Calculated properties

ZnO2 (space group Pa-3), -1.5% uniaxial strain along [111] by PET-MAD-S 1.6+D3(BJ) (machine-learned potential) -> strain-induced change in total energy 1.197 meV/atom, uniaxial stress (tension positive) -2.605 GPa
tetragonal Al4Hf2Y (space group I4/mmm), +0.8% equibiaxial strain in (001) by MACE-MPA-0 (machine-learned potential) -> strain-induced change in total energy 1.530 meV/atom, average in-plane stress (tensile positive) 1.522 GPa
hexagonal AgCo7 (space group P-6m2), uniaxial strain ε = +2.4% along [11-20] by EAM (force field) -> strain-induced change in total energy 2.346 meV/atom, uniaxial stress (tension positive) 2.477 GPa
tetragonal Ga2Co2Yb (space group I4/mmm), -3% equibiaxial strain in (001) by r2SCAN -> strain-induced change in total energy 10.35 meV/atom
hexagonal Co6ZrSi6 (space group P6/mmm), strained +1.12% in shear between [1-100] and [0001] by GFN1-xTB (tight binding) -> strain-induced change in total energy 0.389 meV/atom, shear stress 0.860 GPa
scheelite-type NaO4I, -0.5% equibiaxial strain in (001) by PBEsol -> strain-induced change in total energy 0.267 meV/atom, average in-plane stress (tensile positive) -0.325 GPa
monoclinic Ge3Si (space group P21/m), +1% equibiaxial strain in (001) by r2SCAN -> strain-induced change in total energy 2.394 meV/atom, average in-plane stress (tensile positive) 1.858 GPa
rhombohedral Ga2In2SeTe3 (space group R3m), -1.2% equibiaxial strain in (0001) by SevenNet-l3i5 (machine-learned potential) -> strain-induced change in total energy 1.573 meV/atom, average in-plane stress (tensile positive) -0.767 GPa
Ba2TlSbO6 (space group Fm-3m), -4.5% biaxial strain in the (001) plane, other dimensions held by r2SCAN -> strain-induced change in total energy 73.70 meV/atom, average in-plane stress (tensile positive) -19.72 GPa
orthorhombic InAu (space group Pnma), uniaxial strain ε = +2.4% along [100] by HSE06 (remark: doubtful) -> strain-induced change in total energy 1.319 meV/atom
wurtzite-stannite Cu2HgGeS4 (space group Pmn21), +2.25% biaxial strain in the (010) plane, other dimensions held by PBEsol (remark: doubtful: two programs disagree under PBEsol) -> strain-induced change in total energy 10.29 meV/atom
LaOsAl4 (space group Pmma), +1.2% biaxial strain in the (010) plane by MACE-MPA-0 (machine-learned potential) -> strain-induced change in total energy 2.644 meV/atom, average in-plane stress (tensile positive) 1.792 GPa
TiRu2Si (space group Fm-3m), -0.5% uniaxial strain along [110] by PET-OMat-S (machine-learned potential) -> strain-induced change in total energy 0.340 meV/atom, uniaxial stress (tension positive) -1.602 GPa
orthorhombic ZnHg3S2Se2 (space group Cmm2), under uniaxial strain of -3% in the [100] direction, other dimensions fixed by PET-OMat-S+D3(BJ) (machine-learned potential) -> strain-induced change in total energy 5.680 meV/atom, uniaxial stress (tension positive) -2.305 GPa
rhombohedral CdNa4As2 (space group R-3m), +1.2% equibiaxial strain in (0001) by SevenNet-0 (machine-learned potential) -> strain-induced change in total energy 0.823 meV/atom, average in-plane stress (tensile positive) 0.371 GPa
triclinic C4H5NO4S (space group P-1), +1.5% equibiaxial strain in (001) by r2SCAN+rVV10 -> strain-induced change in total energy 0.314 meV/atom, average in-plane stress (tensile positive) 0.346 GPa
trigonal AlGa5As4Sb2 (space group P3m1), +2.4% biaxial (0001) strain at constant perpendicular cell length by N12 -> strain-induced change in total energy 11.77 meV/atom, average in-plane stress (tensile positive) 3.248 GPa
tetragonal hafnium titanate (space group P-421m), +0.8% equibiaxial strain in (001) by PET-MAD-S 1.6 (machine-learned potential) -> strain-induced change in total energy 1.640 meV/atom, average in-plane stress (tensile positive) 2.827 GPa
trigonal GaIn3Se4 (space group P3m1), under uniaxial strain of -2.4% in the [11-20] direction, other dimensions fixed by PET-OMat-S+D3(BJ) (machine-learned potential) -> strain-induced change in total energy 3.592 meV/atom, uniaxial stress (tension positive) -1.752 GPa
kyanite (Al2SiO5) (space group P-1), under uniaxial strain of +3% in the [010] direction, other dimensions fixed by PET-OMat-S (machine-learned potential) -> strain-induced change in total energy 8.760 meV/atom, uniaxial stress (tension positive) 9.583 GPa
orthorhombic manganese tetraboride (space group Immm), strained +3% in shear between [001] and [100] by SevenNet-l3i5 (machine-learned potential) -> strain-induced change in total energy 3.368 meV/atom, shear stress 4.868 GPa
MgHg4S2Se3 (space group R3m), -1.5% biaxial strain in the (0001) plane by PBEsol -> strain-induced change in total energy 3.405 meV/atom, average in-plane stress (tensile positive) -1.317 GPa
cubic TiS2 (space group Fd-3m), +2.25% shear strain between [001] and [110] by PET-MAD-S 1.6 (machine-learned potential) -> strain-induced change in total energy 1.280 meV/atom, shear stress 0.920 GPa
tetragonal Cu2SrO2 (space group I41/amd), under uniaxial strain of +2.25% in the [110] direction, other dimensions fixed by MACE-MPA-0+D3(BJ) (machine-learned potential) -> strain-induced change in total energy 2.062 meV/atom, uniaxial stress (tension positive) 1.988 GPa
orthorhombic Al2Ga3P4Sb (space group Imm2), +1.5% equibiaxial strain in (001) by PET-OMAD-S (machine-learned potential) -> strain-induced change in total energy 3.149 meV/atom, average in-plane stress (tensile positive) 1.521 GPa
cubic MgNi7 (space group Fm-3m), +1% biaxial (001) strain at constant perpendicular cell length by EAM (force field) -> strain-induced change in total energy 2.100 meV/atom, average in-plane stress (tensile positive) 2.580 GPa
trigonal AlGa4InN6 (space group P3), uniaxial strain ε = -0.5% along [0001] by PET-OMAD-S (machine-learned potential) -> strain-induced change in total energy 0.269 meV/atom, uniaxial stress (tension positive) -1.466 GPa
hexagonal tricobalt nitride (space group P6322), -0.5% equibiaxial strain in (11-20) by SevenNet-l3i5 (machine-learned potential) -> strain-induced change in total energy 0.261 meV/atom, average in-plane stress (tensile positive) -0.814 GPa
tetragonal WCu2MgN4 (space group I-42m), uniaxial strain ε = -1.5% along [100] by PET-MAD-S 1.6 (machine-learned potential) -> strain-induced change in total energy 0.649 meV/atom, uniaxial stress (tension positive) -1.251 GPa
Ti2Ag (space group I4/mmm), +1.5% uniaxial strain along [100], other dimensions held by SevenNet-l3i5 (machine-learned potential) -> strain-induced change in total energy 1.710 meV/atom, uniaxial stress (tension positive) 2.078 GPa
orthorhombic AuRbSe (space group Cmcm), +2% biaxial (001) strain at constant perpendicular cell length by PET-OMAD-S+D3(BJ) (machine-learned potential) -> strain-induced change in total energy 3.646 meV/atom, average in-plane stress (tensile positive) 0.951 GPa
YCu2Sn2 (space group P4/nmm), +2% biaxial strain in the (001) plane, other dimensions held by r2SCAN -> strain-induced change in total energy 9.425 meV/atom, average in-plane stress (tensile positive) 3.538 GPa